Calculated properties

Compound  Symmetry  Functional  Remark  Result
triclinic CsHfO4Y  P-1, #2  DFT (r2SCAN)  -  volume per atom 19.5 A^3/atom
orthorhombic Cu2I3K  Cmc21, #36  r2SCAN+rVV10  -  volume per atom 34.1 A^3/atom
tetragonal O8Si2Sr2V  P4bm, #100  r2SCAN+U  the magnetic order is undecided  maximum local magnetic moment 0.71 μB; spontaneous magnetization 0.00 T; energy advantage of parallel spin alignment over the best alternative arrangement 0.0 meV per magnetic atom
trigonal As2LiYZn  P3m1, #156  r2SCAN+rVV10  -  volume per atom 20.0 A^3/atom
orthorhombic Ba2BiInSe5  Cmc21, #36  DFT-PBE  -  net magnetic moment μ 0.00 Bohr magnetons per atom
cubic BrCl3Li4  Pm-3m, #221  DFT (r2SCAN)  -  net magnetic moment μ 0.00 Bohr magnetons per atom
tetragonal FeN4ReSr  P-42c, #112  DFT (r2SCAN)  -  maximum local magnetic moment 3.28 μB; spontaneous magnetization 0.00 T; energy advantage of parallel spin alignment over the best alternative arrangement -231 meV per magnetic atom
triclinic BKS6Si2  P1, #1  DFT (r2SCAN)  -  volume per atom 27.2 A^3/atom